Simulation summary

YPdSi in Pmmn
functional: r2SCAN, with independent particles
k_film(248 nm): 2.12
film refractive index at 248 nm: 2.18

Sc₃MgAg₄ in P4/mmm
functional: r2SCAN, with independent particles
k_film(248 nm): 1.48
film refractive index at 248 nm: 1.89

Ba₃VO₆ in Cmc2₁
functional: r2SCAN with the gap of HSE06, with independent particles
k_film(248 nm): 0.19
film refractive index at 248 nm: 2.27

AgAsSe₂ in R3̄m
functional: r2SCAN+rVV10, with independent particles
k_film(248 nm): 2.36
film refractive index at 248 nm: 0.60

SrHf₄S₈ in C2/m
functional: r2SCAN, with independent particles
k_film(248 nm): 0.57
film refractive index at 248 nm: 2.49

CuSn₄S₈ in F4̄3m
functional: r2SCAN, with independent particles
k_film(248 nm): 1.71
film refractive index at 248 nm: 3.02

ordered Hf₂Cd₀.₅Zn₀.₅ in Cmmm
functional: r2SCAN, with independent particles
k_film(248 nm): 2.07
film refractive index at 248 nm: 2.04

Fe₆Ge₂B in P6̄2m
functional: r2SCAN, with independent particles
k_film(248 nm): 1.99
film refractive index at 248 nm: 2.33

Ca2MnTaO6 in P21/m
functional: r2SCAN with the gap of HSE06, with independent particles
k_film(248 nm): 0.24
film refractive index at 248 nm: 2.33

monoclinic NiWO₄
functional: r2SCAN+U with the gap of HSE06, with independent particles
k_film(248 nm): 0.82
film refractive index at 248 nm: 3.13

Na₂Ni₃O₅ in P1̄
functional: r2SCAN+U with the gap of HSE06, with independent particles
k_film(248 nm): 1.26
film refractive index at 248 nm: 2.25

CsAu₄Bi₄ in P4₂/nmc
functional: r2SCAN, with independent particles
k_film(248 nm): 2.08
film refractive index at 248 nm: 1.22

Gd(CN₂)F in Cmcm
functional: r2SCAN with the gap of HSE06, with independent particles
k_film(248 nm): 0.21
film refractive index at 248 nm: 2.48

Pd21Ge8 in I41/a
functional: r2SCAN, with independent particles
k_film(248 nm): 1.89
film refractive index at 248 nm: 1.67

AuGe in P6₃/mmc
functional: r2SCAN, with independent particles
k_film(248 nm): 1.83
film refractive index at 248 nm: 1.25

FeB-type MnB in Pnma
functional: r2SCAN, with independent particles
k_film(248 nm): 2.27
film refractive index at 248 nm: 2.36

PbHoCuSe3 in Pnma
functional: r2SCAN+rVV10 with the gap of HSE06, with independent particles
k_film(248 nm): 2.13
film refractive index at 248 nm: 2.69

Y2FeCrO6 in P21/c
functional: r2SCAN+U with the gap of HSE06, with independent particles
k_film(248 nm): 0.37
film refractive index at 248 nm: 2.66

Al₂Ti₇O₁₅ in C2/m
functional: r2SCAN, with independent particles
k_film(248 nm): 1.08
film refractive index at 248 nm: 2.54

PrNiZn in P6̄2m
functional: r2SCAN, with independent particles
k_film(248 nm): 2.28
film refractive index at 248 nm: 1.32

BaRhPb in C2/m
functional: r2SCAN+rVV10, with independent particles
k_film(248 nm): 1.89
film refractive index at 248 nm: 1.59

spinel CoRh₂O₄
functional: r2SCAN with the gap of HSE06, with independent particles
k_film(248 nm): 1.37
film refractive index at 248 nm: 2.39

Ba2Ti6O13 in C2/m
functional: r2SCAN with the gap of HSE06, with independent particles
k_film(248 nm): 0.42
film refractive index at 248 nm: 2.78

Bi₅Ru₂O₁₂ in C2/m
functional: r2SCAN with the gap of HSE06, with independent particles
k_film(248 nm): 0.92
film refractive index at 248 nm: 2.78